When an In atom (neighbours O at 2.09, 2.12, 2.14, 2.24, 2.28 and 2.60 Å; nearest metal Zn at 3.12 Å) in non-crystalline InGaZnO$_4$ (quenched sample no. 2, free of defects) is calculated with r²SCAN ΔSCF (remark: not checked against measurements; a learned potential made the glass), the core-level In 3d binding-energy shift (relative to its element's mean in the defect-free film) is -0.23 eV.
We ran LAK ΔSCF on r²SCAN geometries on an In atom (neighbours O at 2.08, 2.14, 2.26 and 2.26 Å; H at 1.76 Å; nearest metal In at 3.26 Å; 1.76 Å from the defect) at interstitial H (charge -1; as H on metal; nearest metals In at 1.8 Å, In at 2.1 Å, Ga at 2.9 Å, In at 3.6 Å and In at 3.7 Å) in a-In–Ga–Zn–O with cation ratio In:Ga:Zn = 10:1:1 (remark: not checked against measurements; a learned potential made the glass; usually not the lowest form at this charge; without the cell's charged background, about 0.2 eV higher per unit of positive charge) and found that its core-level In 3d binding-energy shift (relative to its element's mean in the defect-free film) is 0.20 eV.